Calculated properties

lithium and vanadium co-doped AlN, hexagonal BN-like polymorph with planarity enforced, 16.7% and 16.7% of cation sites respectively, fully relaxed, single Al32Li8V8N48 SQS by r2SCAN+rVV10 (remark: an electronic state is unsure) => effective number of nearest neighbors of Al 4.5, average bond length of Al 1.933 Å, effective number of nearest neighbors of Li 4.8, average bond length of Li 2.047 Å, effective number of nearest neighbors of V 4.3, average bond length of V 1.879 Å
zinc blende Al0.75Sc0.25N with Ti on 12.5% of the cation sites and compensating vacancies on 4.17% of the cation sites, stress-free, one quasi-random Al28Sc12Ti6N48 cell by r2SCAN+rVV10 => effective number of nearest neighbors of Al 4.0, average bond length of Al 1.907 Å, effective number of nearest neighbors of Sc 3.9, average bond length of Sc 2.072 Å, effective number of nearest neighbors of Ti 3.7, average bond length of Ti 1.903 Å
vacancy-compensated Si-doped AlN in the layered hexagonal phase, kept flat, with 12.5% Si and 4.17% vacancies per cation site, fully relaxed, single Al40Si6N48 SQS by r2SCAN+rVV10 => effective number of nearest neighbors of Al 4.6, average bond length of Al 1.933 Å, effective number of nearest neighbors of Si 4.2, average bond length of Si 1.812 Å, effective number of nearest neighbors of N 4.3, average bond length of N 1.914 Å
Al-doped polar orthorhombic (Pca2_1) ZrO2 with Al on 6.25% of cation sites, compensating vacancies on 1.56% and uncompensated vacancies on 3.12% of the O sites, fully relaxed, single Zr30Al2O61 SQS by r2SCAN+rVV10 => effective number of nearest neighbors of Al 5.0, average bond length of Al 1.888 Å, effective number of nearest neighbors of Zr 6.4, average bond length of Zr 2.139 Å, effective number of nearest neighbors of O 3.3, average bond length of O 2.117 Å
O-doped layered hexagonal Al0.75Sc0.25N, held flat, with O on 12.5% of anion sites and 4.17% of cation sites vacant for compensation, fully relaxed, single Al34Sc12N42O6 SQS by r2SCAN+rVV10 => effective number of nearest neighbors of Al 4.6, average bond length of Al 1.951 Å, effective number of nearest neighbors of Sc 4.9, average bond length of Sc 2.098 Å, effective number of nearest neighbors of N 4.5, average bond length of N 1.985 Å
w-AlN:Sc with Sc at 8.33% of cation sites, (0001) layer biaxially strained by -3%, one Al44Sc4N48 quasirandom cell, no configurational averaging by r2SCAN+rVV10 => effective number of nearest neighbors of Al 4.0, average bond length of Al 1.867 Å, effective number of nearest neighbors of Sc 4.0, average bond length of Sc 2.025 Å, effective number of nearest neighbors of N 3.9, average bond length of N 1.875 Å
polar Pca2₁ phase of Hf0.5Zr0.5O2 with 6.25 cat.% Al and compensating vacancies on 1.56% of O sites, +2% biaxial strain relative to the polar phase's (111) plane, lowest-energy orientation for this phase, one Hf15Zr15Al2O63 SQS cell by r2SCAN+rVV10 => effective number of nearest neighbors of Al 5.1, average bond length of Al 1.910 Å, effective number of nearest neighbors of Hf 6.5, average bond length of Hf 2.127 Å, effective number of nearest neighbors of Zr 6.4, average bond length of Zr 2.137 Å
(Mg, Ta)-codoped w-AlN with Mg on 16.7% and Ta on 8.33% of cation sites, (0001) layer biaxially strained by +2%, one Al36Mg8Ta4N48 quasirandom cell, no configurational averaging by r2SCAN+rVV10 => effective number of nearest neighbors of Al 3.9, average bond length of Al 1.910 Å, effective number of nearest neighbors of Mg 3.9, average bond length of Mg 2.070 Å, effective number of nearest neighbors of Ta 3.9, average bond length of Ta 1.954 Å
NaCl-type Al0.75Sc0.25N with hafnium substituting for 8.33% of the cations and carbon for 8.33% of the anions, fully relaxed, single Al32Sc12Hf4C4N44 SQS by r2SCAN+rVV10 => effective number of nearest neighbors of Al 5.8, average bond length of Al 2.076 Å, effective number of nearest neighbors of Sc 5.9, average bond length of Sc 2.176 Å, effective number of nearest neighbors of Hf 5.9, average bond length of Hf 2.172 Å
sphalerite-type AlN with Zn and Mo occupying 6.25% and 2.08% of the cation sublattice, respectively, fully relaxed, single Al44Zn3MoN48 SQS by r2SCAN+rVV10 => effective number of nearest neighbors of Al 4.0, average bond length of Al 1.890 Å, effective number of nearest neighbors of Zn 3.8, average bond length of Zn 2.011 Å, effective number of nearest neighbors of Mo 4.0, average bond length of Mo 1.860 Å
sphalerite-type AlN with Mg and Si occupying 25% and 25% of the cation sublattice, respectively, fully relaxed, single Al24Mg12Si12N48 SQS by r2SCAN+rVV10 => effective number of nearest neighbors of Al 3.8, average bond length of Al 1.885 Å, effective number of nearest neighbors of Si 3.9, average bond length of Si 1.768 Å, effective number of nearest neighbors of Mg 3.9, average bond length of Mg 2.025 Å
(Ca, Ta)-codoped w-AlN with Ca on 33.3% and Ta on 16.7% of cation sites, fully relaxed, single Al24Ca16Ta8N48 SQS by r2SCAN+rVV10 => effective number of nearest neighbors of Al 3.7, average bond length of Al 1.907 Å, effective number of nearest neighbors of Ta 4.0, average bond length of Ta 1.967 Å, effective number of nearest neighbors of Ca 4.1, average bond length of Ca 2.313 Å
AlN in the NaCl (B1) structure containing 12.5% magnesium and 12.5% titanium on the metal sites, fully relaxed, single Al36Mg6Ti6N48 SQS by r2SCAN+rVV10 => effective number of nearest neighbors of Al 5.9, average bond length of Al 2.033 Å, effective number of nearest neighbors of Ti 5.9, average bond length of Ti 2.050 Å, effective number of nearest neighbors of Mg 6.0, average bond length of Mg 2.115 Å
wurtzite AlN with Sc on 50% of the cation sites, (0001) film at +2% biaxial strain, one quasi-random Al24Sc24N48 cell by r2SCAN+rVV10 => effective number of nearest neighbors of Al 4.0, average bond length of Al 1.932 Å, effective number of nearest neighbors of Sc 4.5, average bond length of Sc 2.127 Å, effective number of nearest neighbors of N 4.0, average bond length of N 2.010 Å
Al0.75Sc0.25N (wurtzite), Hf content 6.25% of cation sites, compensating cation vacancies 2.08% of cation sites, (0001) layer biaxially strained by +1%, one Al32Sc12Hf3N48 quasirandom cell, no configurational averaging by r2SCAN+rVV10 => effective number of nearest neighbors of Al 4.0, average bond length of Al 1.909 Å, effective number of nearest neighbors of Sc 4.1, average bond length of Sc 2.098 Å, effective number of nearest neighbors of Hf 4.5, average bond length of Hf 2.093 Å
layered hexagonal (held flat) Al0.67Sc0.33N with Lu on 2.08% of the cation sites, stress-free, one quasi-random Al31Sc16LuN48 cell by r2SCAN+rVV10 => effective number of nearest neighbors of Al 4.6, average bond length of Al 1.980 Å, effective number of nearest neighbors of Sc 4.8, average bond length of Sc 2.111 Å, effective number of nearest neighbors of Lu 4.8, average bond length of Lu 2.174 Å
wurtzite AlN with Zn on 16.7% of the cation sites and Hf on 16.7% of the cation sites, (0001) film at +1% biaxial strain, one quasi-random Al32Zn8Hf8N48 cell by r2SCAN+rVV10 => effective number of nearest neighbors of Al 3.9, average bond length of Al 1.906 Å, effective number of nearest neighbors of Zn 3.9, average bond length of Zn 2.045 Å, effective number of nearest neighbors of Hf 4.0, average bond length of Hf 2.051 Å
cubic (zinc blende) Al0.67Sc0.33N with 6.25 cation% substitutional Mg and compensating N vacancies (2.08% of N sites), fully relaxed, single Al29Sc16Mg3N47 SQS by r2SCAN+rVV10 => effective number of nearest neighbors of Al 3.9, average bond length of Al 1.904 Å, effective number of nearest neighbors of Sc 4.0, average bond length of Sc 2.075 Å, effective number of nearest neighbors of Mg 3.6, average bond length of Mg 2.051 Å
w-AlN:Nd with Nd at 33.3% of cation sites, fully relaxed, single Al32Nd16N48 SQS by r2SCAN+rVV10 => effective number of nearest neighbors of Al 3.9, average bond length of Al 1.928 Å, effective number of nearest neighbors of Nd 4.0, average bond length of Nd 2.319 Å, effective number of nearest neighbors of N 3.1, average bond length of N 1.963 Å
zinc blende Ga0.75Sc0.25N doped with 50% Al on the cation sites, fully relaxed, single Al24Sc12Ga12N48 SQS by r2SCAN+rVV10 => effective number of nearest neighbors of Al 4.0, average bond length of Al 1.905 Å, effective number of nearest neighbors of Sc 4.0, average bond length of Sc 2.067 Å, effective number of nearest neighbors of Ga 4.0, average bond length of Ga 1.961 Å
gallium-doped Al0.75Sc0.25N, hexagonal BN-like polymorph with planarity enforced, 25% cation-site doping, fully relaxed, single Al24Sc12Ga12N48 SQS by r2SCAN+rVV10 => effective number of nearest neighbors of Al 4.4, average bond length of Al 1.966 Å, effective number of nearest neighbors of Ga 4.4, average bond length of Ga 2.001 Å, effective number of nearest neighbors of Sc 4.8, average bond length of Sc 2.110 Å
gadolinium-doped AlN, hexagonal BN-like polymorph with planarity enforced, 16.7% cation-site doping, εxx = εyy = -2% referred to the wurtzite phase's (0001) plane, one SQS realization, Al40Gd8N48 by r2SCAN+rVV10 => effective number of nearest neighbors of Al 3.4, average bond length of Al 1.825 Å, effective number of nearest neighbors of Gd 3.8, average bond length of Gd 2.214 Å, effective number of nearest neighbors of N 3.0, average bond length of N 1.833 Å
Al,Nb-codoped polar orthorhombic HfO2 (Pca2₁) with 6.25% Al and 6.25% Nb on the cation sites, fully relaxed, single Hf28Al2Nb2O64 SQS by r2SCAN+rVV10 => effective number of nearest neighbors of Al 5.7, average bond length of Al 1.963 Å, effective number of nearest neighbors of Hf 6.7, average bond length of Hf 2.124 Å, effective number of nearest neighbors of Nb 6.4, average bond length of Nb 2.033 Å
NaCl-type AlN with beryllium substituting for 2.08% of the cations and oxygen for 2.08% of the anions, fully relaxed, single Al47BeN47O SQS by r2SCAN+rVV10 => effective number of nearest neighbors of Al 6.0, average bond length of Al 2.015 Å, effective number of nearest neighbors of Be 3.9, average bond length of Be 1.873 Å, effective number of nearest neighbors of N 6.0, average bond length of N 2.012 Å
wurtzite AlN with an Y cation site fraction of 16.7% and every dopant column along c fully occupied, Al40Y8N48 supercell, zero stress by r2SCAN+rVV10 => effective number of nearest neighbors of Al 4.0, average bond length of Al 1.902 Å, effective number of nearest neighbors of Y 4.2, average bond length of Y 2.245 Å, effective number of nearest neighbors of N 3.6, average bond length of N 1.917 Å
antipolar orthorhombic (Pbca) HfO2 with Al on 6.25% of the cation sites, Y on 6.25% of the cation sites and compensating vacancies on 3.12% of the O sites, stress-free, one quasi-random Hf28Al2Y2O62 cell by r2SCAN+rVV10 => effective number of nearest neighbors of Al 5.4, average bond length of Al 1.930 Å, effective number of nearest neighbors of Hf 6.6, average bond length of Hf 2.122 Å, effective number of nearest neighbors of Y 6.3, average bond length of Y 2.264 Å
zinc-blende Al0.67Sc0.33N co-doped with 2.08% Ti on the cation sublattice and 2.08% C on the anion sublattice, fully relaxed, single Al31Sc16TiCN47 SQS by r2SCAN+rVV10 => effective number of nearest neighbors of Al 4.0, average bond length of Al 1.914 Å, effective number of nearest neighbors of Sc 4.0, average bond length of Sc 2.075 Å, effective number of nearest neighbors of Ti 4.0, average bond length of Ti 1.946 Å
zinc blende AlN doped with 8.33% Yb on the cation sites, fully relaxed, single Al44Yb4N48 SQS by r2SCAN+rVV10 => effective number of nearest neighbors of Al 4.0, average bond length of Al 1.899 Å, effective number of nearest neighbors of Yb 4.0, average bond length of Yb 2.149 Å, effective number of nearest neighbors of N 3.9, average bond length of N 1.907 Å
gadolinium-doped Al0.75Sc0.25N, hexagonal BN-like polymorph with planarity enforced, 12.5% cation-site doping, fully relaxed, single Al30Sc12Gd6N48 SQS by r2SCAN+rVV10 => effective number of nearest neighbors of Al 4.3, average bond length of Al 1.979 Å, effective number of nearest neighbors of Gd 4.8, average bond length of Gd 2.263 Å, effective number of nearest neighbors of Sc 4.8, average bond length of Sc 2.126 Å
cubic rocksalt (B1) Al0.67Sc0.33N doped with silicon on 6.25% of the cation sites, charge-balanced by vacancies on 2.08% of the cation sites, fully relaxed, single Al28Sc16Si3N48 SQS by r2SCAN+rVV10 => effective number of nearest neighbors of Al 5.8, average bond length of Al 2.061 Å, effective number of nearest neighbors of Sc 5.8, average bond length of Sc 2.159 Å, effective number of nearest neighbors of Si 5.5, average bond length of Si 1.935 Å
layered hexagonal (held flat) Al0.83Sc0.17N with La on 8.33% of the cation sites, stress-free, one quasi-random Al36Sc8La4N48 cell by r2SCAN+rVV10 => effective number of nearest neighbors of Al 4.3, average bond length of Al 1.967 Å, effective number of nearest neighbors of La 4.9, average bond length of La 2.336 Å, effective number of nearest neighbors of Sc 4.7, average bond length of Sc 2.110 Å
wurtzite AlN with Mg on 18.8% of the cation sites and compensating vacancies on 6.25% of the N sites, stress-free, one quasi-random Al39Mg9N45 cell by r2SCAN+rVV10 => effective number of nearest neighbors of Al 3.9, average bond length of Al 1.886 Å, effective number of nearest neighbors of Mg 3.2, average bond length of Mg 2.011 Å, effective number of nearest neighbors of N 3.9, average bond length of N 1.901 Å